Simulation summary

1. non-crystalline Ga-Zn oxide of metal composition Ga:Zn = 5:1, O atom (of a hydroxyl; neighbours Ga at 1.96 Å (which has 5 O), Ga at 1.97 Å (5 O); H at 1.005 Å; 1.01 Å from the defect) at interstitial H (charge +1; as a hydroxyl; nearest metals Ga at 2.3 Å, Ga at 2.4 Å, Ga at 2.5 Å, Ga at 2.6 Å and Ga at 3.4 Å), 1 eV smearing, energy calibration from the experimental ZnO peak position: r2SCAN with half a core hole (remark: such values missed their lab check; a learned potential made the glass; includes a lasting rearrangement of the glass) onset of the O K-edge absorption (where the cross-section reaches 0.25 Mb) 533.75 eV, centroid of the O K-edge absorption (over 528 to 548 eV) 540.56 eV, peak energy of the O K-edge absorption (1st of 3 peaks) 535.8 eV, peak energy of the O K-edge absorption (2nd of 3 peaks) 537.3 eV, peak energy of the O K-edge absorption (3rd of 3 peaks) 540.8 eV
2. F-decorated α-quartz SiO2(0001), 9.7 F per nm², etch step (*O)2SiF2 + Cl(g) → (*O)SiClF2 + *O• (Cl• breaking the Si-O back bond, from the Si side), surface area of 1.44 nm² per cell: HSE06-D3(BJ)//r2SCAN+rVV10 with a CCSD(T) cluster correction (remark: this method missed its lab check on barriers; semilocal DFT tends to lower or remove radicals' barriers) activation barrier (from the adsorbed state) 2.04 eV, reverse barrier 0.42 eV, overall barrier (largest rise from any state to a later one) 2.04 eV
3. single Pd adatom at an A step (with a square microfacet) of Re(0001): RPBE (remark: the same calculation in r2SCAN+rVV10 missed its lab check on barriers) hopping barrier on the upper terrace 0.306 eV, hopping barrier along the step's foot 0.709 eV, barrier for descending the step by a hop, from its upper edge 0.427 eV, Ehrlich-Schwoebel barrier by a hop (descent saddle less terrace saddle) 0.090 eV, barrier for descending the step by exchange, from its upper edge 0.920 eV, Ehrlich-Schwoebel barrier by exchange (descent saddle less terrace saddle) 0.583 eV
4. ordered Mg0.5Zn0.5O (Pmc21, No. 26), K(i), alloy with an ordered atomic arrangement: r2SCAN with HSE06 band edges + a hydrogenic model with r2SCAN's band mass (remark: a lower state may be missing; the host's gap may be too narrow) transition level above valence band (+1/0) 3.78 eV, transition level below conduction band (+1/0) 0.08 eV